First-principles data

RhIr2Cu [P4mm] was studied in r2SCAN, where its DOS at the Fermi level equals 0.69 per eV per atom.

Y8Pd2Cu [C2/m, No. 12] was studied in r2SCAN, where its volume per atom equals 26.6 Å³ per atom.

Mn3O2F4 [C2, No. 5] was studied in r2SCAN+U, where its Mn 3d partial density of states at the Fermi level per eV per Mn atom equals 0.27, its O 2p partial density of states at the Fermi level per eV per O atom equals 0.19 and its F 2p partial density of states at the Fermi level per eV per F atom equals 0.040.

Within r2SCAN, Na3Mn2InS6 [P-1] is found to have a nearest-neighbour Mn–S distance of 2.38 angstrom, a nearest-neighbour In–S distance of 2.56 angstrom and a nearest-neighbour Na–S distance of 2.76 angstrom.